DFT results

Calculations on LaNiAl in C2/m, No. 12 with r2SCAN (remark: doubtful) yield a free-carrier plasma energy averaged over all directions of 3.016 eV.
Calculations on CdGaSn2 in P4/mmm, No. 123 with r2SCAN yield a free-carrier plasma energy averaged over all directions of 9.784 eV, an intraband plasma frequency ω_p (E ∥ ab) of 10.49 eV, a c-axis Drude plasma frequency of 8.199 eV, a directionally averaged resistivity–mean free path product of 7.605 10⁻¹⁶ Ω m², a ρλ figure of merit for basal-plane transport of 6.636 10⁻¹⁶ Ω m² and a ρ_0λ along c of 10.74 10⁻¹⁶ Ω m².
Calculations on Ga2NAs in R3m, No. 160 with r2SCAN (remark: doubtful) yield a free-carrier plasma energy averaged over all directions of 2.171 eV, an intraband plasma frequency ω_p (E ∥ ab) of 2.439 eV and a c-axis Drude plasma frequency of 1.497 eV.
With PBEsol, we obtain for ordered Ti0.5Zr0.5Zn in Fm-3m, No. 225 a free-carrier plasma energy averaged over all directions of 1.552 eV, a directionally averaged resistivity–mean free path product of 69.51 10⁻¹⁶ Ω m², a Voigt-Reuss-Hill Poisson ratio ν_VRH of 0.318, a longitudinal wave velocity of the polycrystalline aggregate of 5.268 km/s, a polycrystalline shear wave velocity of 2.719 km/s and a Debye temperature (elastic) of 356.6 K.